Task: estimate the r2SCAN result for an O atom (bonded to 2 In and 1 Ga; 3.08 Å from the defect) at an O vacancy (charge +2; the missing O was bonded to 1 In and 2 Ga; nearest metals Ga at 1.9 Å, In at 2.2 Å, Ga at 2.3 Å, Ga at 3.2 Å and Ga at 3.3 Å) in amorphous In-Ga mixed oxide with a molar In-to-Ga ratio of 1:5 (remark: such values missed their lab check; a learned potential made the glass).
Answer: quadrupole coupling C_Q of ¹⁷O 4.71 MHz and field-gradient asymmetry η 0.72

Q: What does r2SCAN on HSE06 geometries give for an indium-on-phosphorus antisite defect in zinc blende InP (charge +2, spin 1, about C3v symmetry, nucleus: In with 4 In at 2.85 to 3.34 Å, part of the defect and with the most spin) (remark: the ground state is unsure; the isotropic part lacks core polarization; in a test radical the isotropic part was over 25% off the all-electron value)?
A: The isotropic ¹¹⁵In hyperfine coupling a is -337 MHz and the axial ¹¹⁵In hyperfine coupling b (A∥ = a + 2b) is -82.2 MHz.

Task: estimate the r2SCAN result for wurtzite Al0.75Sc0.25N doped with Si (6.25% of cation sites), charge-compensated by cation vacancies (2.08% of cation sites) ((0001) film, εxx = εyy = +2%, single SQS cell (Al32Sc12Si3N48), lowest unconstrained switching pathway found, 48 f.u. switched) (remark: not checked against measurements).
Answer: switching barrier 56.0 meV per formula unit

Task: estimate the r2SCAN result for a Zn atom (bonded to 4 O; to 3 O without the defect; 2.82 Å from the defect) at interstitial H (charge -1; as a hydroxyl; nearest metals Zn at 2.2 Å, Zn at 2.3 Å, Zn at 2.4 Å, Zn at 2.5 Å and Zn at 2.8 Å) in amorphous Ga-Zn mixed oxide with a molar Ga-to-Zn ratio of 1:1 (remark: not checked against measurements; a learned potential made the glass; metals trap two of the electrons; includes a lasting rearrangement of the glass; without the cell's charged background, about 0.2 eV higher per unit of positive charge; with the core hole its sign may differ).
Answer: initial-state Zn 1s binding-energy shift (relative to its element's mean in the defect-free film) -0.12 eV and initial-state Zn 1s binding-energy shift (relative to the same atom without the defect) -0.70 eV

Task: estimate the r2SCAN ΔSCF on r2SCAN+rVV10 geometries result for an I atom (bonded to Hf of the surface; accepting an H bond from O) of reacted SiI4 (split into I3Si (on O) and I (on Hf)) on a-HfO2 functionalized with OH at 6.7 groups/nm² (adsorbed at a surface density of 0.84 × 10¹⁴ per cm²) (remark: not checked against measurements; one small patch, and a learned potential made the glass; other products may be lower).
Answer: core-level I 3d5/2 binding-energy shift (relative to I bonded to Si in gaseous SiI4) -3.65 eV, initial-state part of the I 3d5/2 shift (relative to I bonded to Si in gaseous SiI4) -2.51 eV and final-state (screening) part of the I 3d5/2 shift (relative to I bonded to Si in gaseous SiI4) -1.14 eV

Task: estimate the LAK on r2SCAN geometries result for a Ga atom (neighbours O at 1.87, 1.91 and 1.92 Å; H at 1.55 Å; nearest metal In at 3.01 Å; 1.55 Å from the defect) at an O vacancy with one H 2.3 Å away (charge -1; as H on metal; the missing O was bonded to 1 In and 2 Ga; the metals nearest to the vacant site are Ga at 1.7 Å, In at 1.7 Å, Ga at 2.2 Å, Zn at 3.2 Å and In at 3.2 Å) in amorphous In-Ga-Zn oxide (In:Ga:Zn = 2:1:1) (remark: such values missed their lab check; a learned potential made the glass; it may ionize in a larger cell; metals trap two of the electrons, and in HSE06 such forms are almost never as stable as charge +1).
Answer: quadrupole coupling C_Q of ⁷¹Ga -27.7 MHz and field-gradient asymmetry η 0.53

Q: What does binary-encounter-Bethe (BEB) theory on Hartree-Fock orbitals with an ωB97M-V threshold give for gaseous SiF2I2 (name: difluorodiiodosilane) (remark: this method missed its lab check)?
A: The peak total electron-impact ionization cross section is 13.2 Å².

Task: estimate the r2SCAN+rVV10 result for the etch step CCl4(g) → C (on 5 W) + 4 Cl (each on 2 W) (CCl4 breaking its C-Cl bond) on bare tetragonal W2N(001), of the β-Mo2N type (A = 1.46 nm² per surface cell) (remark: not checked against measurements; the surface is metastable, as it has a lower form).
Answer: reaction energy (from the separated reactants to the product) -11.67 eV

Q: What does r2SCAN+rVV10 give for antipolar orthorhombic Pbca ZrO2 with cation fractions of 6.25% silicon and 6.25% tin (zero pressure, one Zr28Si2Sn2O64 SQS)?
A: The effective coordination number of Si is 4.7, the mean bond length of Si is 1.763 Å, the effective coordination number of Zr is 6.7, the mean bond length of Zr is 2.144 Å, the effective coordination number of Sn is 6.7 and the mean bond length of Sn is 2.126 Å.

Task: estimate the RPBE ΔSCF on r2SCAN+rVV10 geometries result for a surface Ti atom (bonded to 3 N, and to 2 Cl of the adsorbate; 1.0 Å above the adsorbate-free surface's top heavy atom) beside reacted Cl2 (split into 2 × Cl (on Ti)) on NH-terminated TiN(111) (1 ML of NH on the sites of the next N layer) (adsorbed at a surface density of 1.08 × 10¹⁴ per cm²) (remark: its lab check passed, but had no case like this; an idealized termination; its calibration, in a metal, may not carry over; other products may be lower).
Answer: core-level Ti 2p3/2 binding energy (from the Fermi level, calibrated to one measured line) 455.73 eV

Q: What does PBEsol give for the band of the O-H stretch of hydrogen-bonded OH bonded to Ga and In (one mode per cell) at the reacting site after the step O-MoO2Cl* + H2O → O-MoO2(OH)* + HCl (earlier: MoO2Cl2 binds at O-H and loses Cl as HCl) on InGaZnO4 (amorphous, surface OH: 6.9 nm⁻²) (A_cell = 1.2 nm²) (remark: not checked against measurements; one small patch, and a learned potential made the glass; the product may have lower forms; rough, from few k-points)?
A: The infrared intensity (per cell, summed over both in-plane directions) is 520 km/mol.

Task: estimate the LC-ωPBE-D3(BJ)/SMD//B3LYP-D4 result for Si-Br bond cleavage in Si(SiH3)3-Br (cluster model of halogen-etched Si) by aqueous HF2⁻ (3 extra explicit H2O, [etchant] = 1 M, associative pathway) (remark: this method missed its lab check; no saddle was found, so a constrained structure stands in for it).
Answer: Gibbs energy of the first transition state relative to the separated reactants (Si-F forms, 25 °C) 25.2 kJ/mol and Gibbs energy of the second transition state relative to the separated reactants (Si-Br breaks, 25 °C) -11.5 kJ/mol

Task: estimate the harmonic transition-state theory on optB88-vdW//rev-vdW-DF2 result for (CH3)2NNH2* → CH3N(CH2)NH2* + H* on acac-precovered Ru(0001) (2.5 acac/nm²) (1.59 nm² cell, acac: acetylacetonate) (remark: the same calculation in rev-vdW-DF2 missed its lab check on clean surfaces' barriers; any barrier to entering the layer is left out; may be too fast, as any rise to the separated fragments isn't counted).
Answer: log10 of the reaction probability per collision from the gas (300 °C, if the layer doesn't block it) 0.0

Q: What does HSE06 give for interstitial H near the interface of pseudomorphic Si on Si0.75Ge0.25(001) (6.8 Å into the Si from interface 1, bonded to 2 Si at charge +1, bonded to 1 Si at charge -1) (remark: one site in one model; a metastable level; this method missed its lab check)?
A: The transition level above valence band of Si0.75Ge0.25 (0/-1) is 0.46 eV, the transition level below conduction band of Si0.75Ge0.25 (0/-1) is 0.55 eV, the transition level above valence band of Si (0/-1) is 0.62 eV and the transition level below conduction band of Si (0/-1) is 0.36 eV.

Task: estimate the DD-RSH-CAM result for a tin dopant on an arsenic site in Ga7AlAs8 (space group F-43m) (site 16e of an ordered alloy, 4 Ga neighbours, ⟨d⟩ = 2.46 Å) (remark: a further charge may be stable; this method missed its lab check).
Answer: highest stable charge 0.00 e and lowest stable charge -1 e

Task: estimate the binary-encounter-Bethe (BEB) theory on G0W0 levels//ωB97X-D3(BJ) result for gaseous PMe2(NEt2) (name: (diethylamino)dimethylphosphine) (remark: not checked against measurements).
Answer: electron-impact ionization rate coefficient (Maxwellian electrons, kT = 2 eV) 8.5e-16 m³/s, electron-impact ionization rate coefficient (Maxwellian electrons, kT = 3 eV) 5.9e-15 m³/s, electron-impact ionization rate coefficient (Maxwellian electrons, kT = 5 eV) 3.5e-14 m³/s and electron-impact ionization rate coefficient (Maxwellian electrons, kT = 10 eV) 1.8e-13 m³/s

Task: estimate the HSE06 result for substitutional nitrogen (N_O) near the interface in an amorphous SiO2-on-InGaZnO4 stack, both layers amorphous (a-SiO2 side, 5.5 Å from interface 1, site with 2 Si nearest neighbors) (remark: one site in one model; one charge is only metastable; this method missed its lab check).
Answer: vertical level above valence band of amorphous InGaZnO4 (charge -1 to 0) 1.47 eV, relaxation energy after the vertical transition (charge -1 to 0) 1.39 eV and mass-weighted displacement ΔQ between the charge states (0/-1) 2.8 amu^½ Å

Q: What does ωB97X-D3(BJ) give for the gas-phase oxidative addition PtCl2(CO)2 + SiHCl3 → PtH(SiCl3)Cl2(CO)2?
A: The Hirshfeld charge on the Pt in the product is 0.36 e.

Q: What does HSE06 on r2SCAN geometries give for an H atom (neighbours In at 1.80 Å (which has 5 O), In at 1.92 Å (5 O); nearest O at 2.56 and 2.63 Å) at interstitial H (charge -1; as H on metal; nearest metals In at 1.8 Å, In at 1.9 Å, Zn at 2.9 Å, In at 3.0 Å and In at 3.2 Å) in amorphous In-Zn mixed oxide with a molar In-to-Zn ratio of 2:1 (remark: such values missed their lab check, which had only other elements; a learned potential made the glass; usually not the lowest form at this charge)?
A: The quadrupole coupling C_Q of ²H is 0.073 MHz and the field-gradient asymmetry η is 0.12.

Task: estimate the binary-encounter-Bethe (BEB) theory on G0W0 levels//ωB97X-D3(BJ) result for gaseous CH2FCF2 (name: 1,1,2-trifluoroethyl radical) (remark: not checked against measurements).
Answer: total electron-impact ionization cross section at 10 eV 0.00163 Å², total electron-impact ionization cross section at 12 eV 0.0844 Å², total electron-impact ionization cross section at 15 eV 0.272 Å², total electron-impact ionization cross section at 20 eV 1.18 Å², total electron-impact ionization cross section at 30 eV 3.50 Å² and total electron-impact ionization cross section at 50 eV 6.07 Å²

Q: What does r2SCAN+rVV10 give for the band of the Ru-C stretch of CH bonded to two C and Ru (one mode per cell) at the reacting site before the step O-Ru(C5H5)* + H2O + H2O → O-Ru(OH)* + CpH + H2O (earlier: RuCp2 binds at O-H and loses Cp as CpH) on α-cristobalite SiO2(101) slab bearing 4.9 single silanols (≡Si-OH) per square nanometer of surface (A_cell = 1.6 nm²) (remark: not checked against measurements; less sure, as it couples to atoms that were held)?
A: The infrared intensity (per cell, field normal to the surface) is 0.0 km/mol.

Q: What does CCSD(T)//ωB97X-D3(BJ) give for the gas-phase ligand exchange InCl3 + Si(CH3)3(N(CH3)2) → In(N(CH3)2)Cl2 + SiCl(CH3)3 (remark: not checked against measurements)?
A: The reaction enthalpy at 298 K is 25.0 kJ/mol.

Q: What does r2SCAN+rVV10 on r2SCAN geometries give for an extra Ni atom in organosilicate glass (SiCOH) with CH2 as a quarter of its bridges (total charge +1, EF halfway between the band edges, sample mean over cells with the metal at each cell's lowest-energy site) (remark: not checked against measurements; the glass is a bond-switching model)?
A: The solution energy (against bulk Ni) is 2.86 eV and the solution energy (against a free Ni atom) is -1.99 eV.

Task: estimate the PBEsol ΔSCF on r2SCAN+rVV10 geometries result for an Al atom (in CH3AlCl; bonded to C and Cl, and to 2 O of the surface) of reacted AlMe2Cl (split into CH3AlCl (on Ga and O) and CH3 (on Ga)) on β-Ga2O3 (010) surface without adsorbates (adsorbed at a surface density of 0.73 × 10¹⁴ per cm²) (remark: not checked against measurements; the surface is metastable, as it has a lower form; other products may be lower).
Answer: core-level Al 2p3/2 binding-energy shift (relative to Al bonded to 2 C and Cl in gaseous AlMe2Cl) -0.50 eV